r2SCAN on r2SCAN+rVV10 geometries run on bare monoclinic HfO2(001), O atom (bonded to H and C, and to 2 Hf of the surface; donating an H bond to O) of intact adsorbed MeOH, coverage 0.95 per nm² (remark: the surface is metastable, as it has a lower form; at best metastable, as a reacted form is lower) finished: Bader atomic charge q(O) in the electronic ground state = -1.28 e, final-state Bader charge of O, including the core-hole charge = -0.80 e, Bader electron gain ΔN of the adsorbate in response to core ionization (overestimates the transferred charge) = 0.24
r2SCAN on r2SCAN+rVV10 geometries run on amorphous SiO2 with 4.1 OH per nm², surface O atom (bonded to Si, and to Si of the adsorbate; 0.3 Å below the adsorbate-free surface's top heavy atom; one of 2 alike) beside the adsorbed product of the step O-H* + O-Si(nPr)Cl2* → (O)2Si(nPr)Cl* + HCl (earlier: Si(nPr)Cl3 binds at O-H and loses Cl as HCl), coverage 0.69 per nm² (remark: one small patch, and a learned potential made the glass; the surface is metastable, as it has a lower form; the product may have lower forms) finished: Bader atomic charge q(O) in the electronic ground state = -1.61 e, final-state Bader charge of O, including the core-hole charge = -0.90 e, range (max − min) of O 1s shifts over like atoms in the initial-state approximation = 0.26 eV
r2SCAN on r2SCAN+rVV10 geometries run on amorphous Al₂O₃ surface at a coverage of 7.2 OH per nm², surface O atom (bonded to H and 2 Al; donating an H bond to I; 2.4 Å below the adsorbate-free surface's top heavy atom) beside reacted HI (split into I (with no bond to the surface) and H (on O)), areal coverage of 0.90 per square nanometer (remark: one small patch, and a learned potential made the glass; the surface is metastable, as it has a lower form; other products may be lower) finished: Bader atomic charge q(O) in the electronic ground state = -1.59 e, final-state Bader charge of O, including the core-hole charge = -0.96 e